Calculations on an adlayer of chd on Al/Ru-terminated RuAl(110) (1.77 nm² cell, chd: 1,3-cyclohexadiene) with rev-vdW-DF2 yield an electron work function at a surface coverage of 2.3 nm⁻² of 3.73 eV, an average net Bader charge on each adsorbate at 2.3 nm^-2 of -0.52 e, an electron work function at a surface coverage of 3.4 nm⁻² of 3.55 eV, an average net Bader charge on each adsorbate at 3.4 nm^-2 of -0.55 e, an electron work function at a surface coverage of 3.9 nm⁻² of 3.49 eV and an average net Bader charge on each adsorbate at 3.9 nm^-2 of -0.53 e.
Calculations on the reaction O-H* + O-As(NMe2)2* → (O)2As(NMe2)* + HNMe2 (later ligand exchange; following O-H* + As(NMe2)3 → O-As(NMe2)2* + HNMe2; the grafted As is bonded to one O of the surface) on OH-functionalized amorphous SiO₂ (4.1 groups/nm²) (1.45 nm² surface cell) with HSE06-D3(BJ)//r2SCAN+rVV10 with a ωB97M-V cluster correction (remark: not checked against measurements; one patch of a glass that a learned potential made) yield a reaction energy ΔE with the products at infinite separation of 0.51 eV, a ΔE_rxn to the adsorbed products, prior to product desorption of 0.26 eV and an energy change on desorption of the product molecule (adsorbed → gas) of 0.25 eV.
With PBEsol on r2SCAN geometries, we obtain for an extra Rh atom in amorphous Hf2Si2O5N2 (mean over cells' lowest sites) (remark: not checked against measurements; a learned potential made the glass; charge or spin leaves the guest in some cells; this method may prefer other sites) a (3+/1+) transition level above the valence band of 0.75 eV.
Calculations on the Te PKA in Sb2 Te3 (tetradymite structure, site with 3 Sb neighbours, 140 atoms, T = 0 K, r2SCAN+rVV10 lattice, knock-on along [0.68 -1 0.32 0.05] at 28° to the closest bond direction, path passing 1.2 Å from the Te atom 4.1 Å ahead, one run, E_PKA = 18.8 eV) with r2SCAN molecular dynamics yield a ΔE_pot at 7.22 fs (relative to the pristine crystal) of 0.34 eV, a ΔE_pot at 11.5 fs (relative to the pristine crystal) of 1.05 eV, a ΔE_pot at 15.88 fs (relative to the pristine crystal) of 2.36 eV, a ΔE_pot at 22.91 fs (relative to the pristine crystal) of 5.43 eV, a ΔE_pot at 37.41 fs (relative to the pristine crystal) of 5.57 eV and a ΔE_pot at 54.47 fs (relative to the pristine crystal) of 6.44 eV.
With DD-r2SCAN, we obtain for substitutional vanadium on the aluminum site in alpha-Al₂O₃ (spin state with total moment 1 μB for defect charge +1 and 2 μB for defect charge 0) (remark: such values missed their lab check) a vertical emission energy for radiative electron capture at charge state +1 of 5.54 eV, a vertical excitation energy from the defect level to the CBM, initial charge state 0 of 8.19 eV, a photon energy of vertical emission on hole capture at charge 0, if radiative of 1.96 eV and a vertical photoionisation energy for hole release from charge state +1 of 4.61 eV.
With r²SCAN, we obtain for Zn₂SnO₄ (P₄₁₂₂) with 3.12% of the O sites occupied by H (1.5×10²¹ cm⁻³) (dopants neutral and periodically repeated, neighbours 3 Zn and 1 Sn, cell held at the undoped r2SCAN lattice, Wyckoff site symmetry 1, SOC off) (remark: the same calculation in HSE06 missed its lab check) a calculated Eg(doped) − Eg(undoped), taken between host-like band edges of 0.284 eV.
With DD-PBE0 on HSE06 geometries, we obtain for Au on Si's site next to Sb on Si's site in diamond cubic Si (Fd-3m) (charge 0, spin 1, about C3v symmetry, nucleus: Si with 3 Si at 2.33 to 2.35 Å and 1 Sb at 2.53 Å, 4.17 Å from the atom with the most spin, mean of 3 alike) (remark: the ground state is unsure; the isotropic part lacks core polarization) an A_iso(²⁹Si) of -1.83 MHz and a ²⁹Si dipolar hyperfine coupling T (A∥ = a_iso + 2T) of -1.18 MHz.
Calculations on the dissociation step [Ru(C₂H₄NO₂)₂(H₂O)₂]⁺ = [Ru(C₂H₄NO₂)₂(OH)(H₂O)] + H⁺ (aqueous) (ligand, in any protonation state: glycinate) with r2SCAN-D4/SMD//B3LYP-D4 with no outer waters and a literature proton hydration energy (remark: the same calculation in ωB97M-V/SMD missed its lab check; the method's mean absolute error on like measurements is 4.0 log units) yield a dissociation constant (pKa, 25 °C) of 2.9.
Calculations on V_O near the a-La₂O₃/a-SiO₂ interface (layer: amorphous La₂O₃, distance from interface 1: 3.1 Å, bonded atoms: 4 La) with HSE06 (remark: one site in one model; the glass itself may hold the carrier; a lower structure may be missing; this method missed its lab check) yield a defect level (+2/+1) above EV of a-La₂O₃ of 3.81 eV, a thermodynamic transition level (+2/+1), energy below the conduction band minimum of amorphous La₂O₃ of 0.91 eV, a defect level (+2/+1) above EV of a-SiO₂ of 5.92 eV and a thermodynamic transition level (+2/+1), energy below the conduction band minimum of amorphous SiO₂ of 1.55 eV.
Calculations on an ordered alloy with Y on 1 of 16 W sites in W (Im-3m) (neutral W15Y cell of symmetry Pm-3m, in tension along [100], other stresses relaxed) with RPBE yield a Cauchy stress at 1% tensile strain of 3.31 GPa, a Cauchy stress at 2.5% tensile strain of 7.96 GPa, a Cauchy stress at 5% tensile strain of 14.6 GPa, a Cauchy stress at 7.5% tensile strain of 19.3 GPa, a Cauchy stress at 10% tensile strain of 22.3 GPa and a Cauchy stress at 12.5% tensile strain of 23.8 GPa.
Calculations on solid La2(C4H14NSi2)6 (C4H14NSi2 has SMILES C[SiH](C)[N-][SiH](C)C) (molecular crystal, space group P-1, 2 formula units per primitive cell) with r2SCAN+rVV10//rev-vdW-DF2 (remark: the same calculation in rev-vdW-DF2 missed its lab check on differences between like compounds; melting and decomposition are ignored) yield a log₁₀[p_vap(25 °C)/Pa] of -6.7, a log₁₀[p_vap(100 °C)/Pa] of -0.7, a log₁₀[p_vap(150 °C)/Pa] of 2.0 and a log₁₀[p_vap(200 °C)/Pa] of 4.2.
With PBE0-D3(BJ)//ωB97X-D3(BJ), we obtain for an intermediate of the gas-phase ligand exchange Ir(EtCp)(cod) + AlH3 → IrH(cod) + AlH2(EtCp) (singlet, with both the old and the new bonds; cod: 1,5-cyclooctadiene) (remark: not checked against measurements) an enthalpy at 298 K with respect to the infinitely separated reactants of -80.7 kJ/mol.
Calculations on Cl_O at a singly Hf-coordinated O dangling-bond site near the amorphous HfO₂/1L-MoS₂ interface (within non-crystalline HfO₂, 2.0 Å from interface no. 1) with r2SCAN+rVV10 (remark: one site in one model; not checked against measurements) yield a passivation reaction energy (negative if exothermic) exchanging atoms with Cl2 molecules and O2 molecules (Fermi level at mid-gap of monolayer MoS2) of -1.00 eV.
With r2SCAN on HSE06 geometries, we obtain for Pd on Zr's site in monoclinic ZrO2 (P21/c) (charge +2, spin 1, about C1 symmetry, nucleus: O with 1 Pd at 2.10 Å and 3 Zr at 2.20 to 2.53 Å, 3.13 Å from the atom with the most spin) (remark: a lower, rearranged state exists) a nuclear quadrupole coupling constant of ¹⁷O of -5.30 MHz and a Voronoi spin population of the atom of 0.064 electrons.
With ωB97M-V//ωB97X-D3(BJ), we obtain for the gas-phase ligand exchange Ti(N(CH3)2)2Cl2 + Si2H6 → TiH(N(CH3)2)2Cl + SiH3SiH2Cl (remark: not checked against measurements) a H(TS) − H(separated reactants) at 298 K on the singlet (S = 0) surface of 117.5 kJ/mol.
Calculations on the cleavage of the Ge–O bond by H₃PO₄ in water for the GeCl(OH)₂-OGeH₃ cluster model of GeO₂ (associative attack at 1 molar etchant, with 3 more water molecules included explicitly) with ωB97M-V/C-PCM//B3LYP-D4 (remark: this method missed its lab check) yield a Gibbs free energy at 25 °C of adduct intermediate Int1 referenced to the infinitely separated reactants of -6.1 kJ/mol.
Calculations on the reaction InCH3(g) → InCH3* (adsorption of a growth species) on clean InN(0001)-2×2 with In adatoms (1.30 nm² cell) with RPBE//r2SCAN+rVV10 (remark: not checked against measurements; its electronic state is in doubt) yield an adsorption energy (negative values indicate binding) of -1.89 eV.
Calculations on Hf(NMe2)4 adsorbed on Ge(111), with one H on each top Ge atom (undissociated, 0.80 molecules/nm²) with ωB97M-V//r2SCAN+rVV10 (remark: not checked against measurements) yield an E_slab+ads − E_slab − E_ads,free of -0.73 eV.
Calculations on the post-reactive complex for IrF₆ + Ga(CH₃)₃ → Ir(CH₃)F₅ + Ga(CH₃)₂F (ligand exchange, gas phase) (spin multiplicity 4) with PBE0-D3(BJ)//ωB97X-D3(BJ) (remark: not checked against measurements; strong spin-orbit coupling is left out) yield an enthalpy at 298 K with respect to the infinitely separated reactants of -311.0 kJ/mol.
With ωB97M-V/SMD//B3LYP-D4, we obtain for SiH(SiH₃)₂-F + H2O (aqueous Si-F cleavage assisted by HF, cluster model of halogen-etched Si) (3 additional explicit water molecules, 1 M etchant, direct pathway without adduct formation) (remark: this method missed its lab check) an electronic energy of the product complex relative to the isolated reactants of -12.1 kJ/mol.
With HSE06, we obtain for a carbon–vacancy defect pair (C_{B}–V_{B}) in hexagonal BN (at the measured lattice, charge 0, spin 1, about Cs symmetry, nucleus: N with 2 B at 1.40 Å, with the most spin) (remark: not fully relaxed) a ¹⁴N Fermi contact hyperfine constant of 44.1 MHz, a ¹⁴N anisotropic hyperfine constant b (A∥ = a + 2b) of 19.6 MHz, a ¹⁴N nuclear quadrupole coupling constant of 4.06 MHz, a η of 0.21, a Voronoi spin population of the atom of 0.798 electrons and a spin-up minus spin-down s occupation in the atom's PAW sphere of 0.041 electrons.
Calculations on diffusion of the pair of substitutional Sn and a vacancy on Si sites in bulk C11b WSi2 with r²SCAN (remark: not checked against measurements) yield a barrier to migration of 0.94 eV.
With r2SCAN+rVV10, we obtain for the removal of one surface atom as SiCl3(g) on initially bare 4H-SiC(11-20), after adsorbing 11.2 HCl per nm² (1.07 nm² cell) (remark: not checked against measurements; a rebuilt layer, which a real surface needn't reach; an upper bound) a removal energy at the easiest site found, with any ligands taken from the surface of 3.80 eV.
Calculations on the gas-phase dissociative ionization e⁻ + Si(OMe)3(dmp) → Si(OMe)2(dmp)⁺ + OCH3 + 2 e⁻ (dmp: 3-dimethylaminopropyl) with PBE0-D3(BJ)//ωB97X-D3(BJ) (remark: not checked against measurements) yield a thermochemical threshold at 0 K of 8.48 eV.
Calculations on BeSe (F-43m) (in shear on (111) along [11-2], other stresses relaxed) with RPBE yield a true shear stress τ at γ = 1.4% of 0.61 GPa, a true shear stress τ at γ = 3.5% of 1.47 GPa, a true shear stress τ at γ = 7% of 2.78 GPa, a true shear stress τ at γ = 10.5% of 3.93 GPa, a true shear stress τ at γ = 14% of 4.92 GPa and a true shear stress τ at γ = 17.5% of 5.76 GPa.
Calculations on F on O's site in amorphous In-Ga-Zn oxide (In:Ga:Zn = 1:3:2) (Fermi level at the conduction band minimum, against ½F2 and ½O2) with DD-PBE0 (remark: a learned potential made the glass; not checked against measurements) yield a site-to-site standard deviation of the formation energy in charge state +1 of 0.37 eV.
With r2SCAN+rVV10, we obtain for a C atom (in C10H9Ni; bonded to 2 C, and to 3 Mo of the surface) of reacted NiCp2 (split into C10H9Ni (on Mo) and H (on Mo)) on bare Mo(110) (coverage 0.89 per nm²) (remark: other products may be lower) a lower end of the C–C bond-length range of 1.43 Å, a length of the longest carbon–carbon bond of 1.53 Å, a closest C–Mo contact distance to the surface of 2.20 Å, a maximum bond length r_max(C–Mo_surf) of 2.39 Å and a height relative to the topmost heavy atom of the surface before adsorption of 1.7 Å.
With ωB97X-D3(BJ), we obtain for the gas-phase reaction BCl₃ + CH₃SH → BCl₂SCH₃ + HCl a ΔS‡(298 K, 1 bar) relative to separated reactants on the singlet surface of -157.9 J/(mol K) and a ΔZPVE from the separated reactants to the singlet TS of -4.4 kJ/mol.
Calculations on an O atom (bonded to 3 Ga; 3.97 Å from the defect) at an O vacancy (charge +2; the missing O was bonded to 1 In and 2 Zn; nearest metals Zn at 2.0 Å, In at 2.2 Å, Zn at 2.4 Å, Ga at 2.7 Å and Ga at 2.7 Å) in amorphous InGaZnO4 with LAK on r2SCAN geometries (remark: such values missed their lab check; a learned potential made the glass) yield a ¹⁷O QCC (C_Q) of 4.60 MHz.
Calculations on substitutional bromine on the antimony site (Br_{Sb}) in Al1 Ga1 Sb2 (#115) (ordered phase of the alloy, optimal growth conditions for incorporation, chemical potentials of -1.64 eV (Br) and -0.41 eV (Sb) relative to their elemental references) with r2SCAN+rVV10 with HSE06 band edges (remark: not checked against measurements) yield a formation energy at the VBM for charge state +2 of 0.99 eV, a formation energy at the VBM for charge state +1 of 1.77 eV, a formation energy at the VBM for charge state 0 of 2.61 eV, a formation energy at the VBM for charge state -1 of 3.72 eV, a formation energy at the VBM for charge state -2 of 5.25 eV and a defect formation enthalpy with the Fermi energy at midgap of 2.08 eV.
With HSE06 at r2SCAN's lattice, we obtain for an aluminum–carbon defect pair (Al_{Si}–C_{N}) in N2 O1 Si2 (#36) (charge 0, C1 symmetry, local vibrational mode: the only one, in a phonon gap) (remark: its lab check passed, but had no case like this) a harmonic vibrational frequency of 833 cm⁻¹.
Calculations on Zn migration by the vacancy mechanism in HfC (Fm-3m) (on Hf's site, paired with a vacancy of Hf) with r²SCAN (remark: not checked against measurements; activation energies built on it missed their lab check) yield a 3D migration barrier of 5.23 eV and a highest transition-state energy among the impurity hops, referenced to the ground-state impurity–vacancy complex of 2.45 eV.